| crystal | system | functional | remark | result |
|---|---|---|---|---|
| hydroxylated m-HfO2(-111) with 2.3 terminal and 2.3 bridging OH groups per nm² | band of the O-H stretch of OH bonded to Hf (one mode per cell) at the reacting site before the step O-H* + Ru(EtCp)(dmpd) → O-Ru(EtCp)* + Hdmpd (dmpd = 2,4-dimethylpentadienyl), 1.3 nm² surface cell | DFT (PBEsol) | - | d_avg of the bonds involved in the stretching mode 0.972 angstrom |
| α-cristobalite SiO2(101) surface with 4.9 NH2/nm² | band of the Si-N stretch of NH bonded to Hf and Si (one mode per cell) at the reacting site after the step N-H* + Hf(NEtMe)4 → N-Hf(NEtMe)3* + HNEtMe, 1.6 nm² surface cell | r2SCAN+rVV10 | one of several forms of this termination; the product may have lower forms | d_avg of the bonds involved in the stretching mode 1.690 angstrom; Cartesian interatomic force constant along the bond 22.1 eV/Å²; band composition (share of the assigned motion) 59 % |
| amorphous InGaZnO4 with a surface OH density of 6.9 nm⁻² | band of the antisymmetric W-F stretch of F bonded to W (the higher in wavenumber of 2 such; one mode per cell) at the reacting site before the step O-WF5* + H2O → O-WF4(OH)* + HF (earlier: WF6 binds at O-H and loses F as HF), 1.2 nm² surface cell | r2SCAN+rVV10 | one small patch, and a learned potential made the glass | d_avg of the bonds involved in the stretching mode 1.905 angstrom; Cartesian interatomic force constant along the bond 17.7 eV/Å² |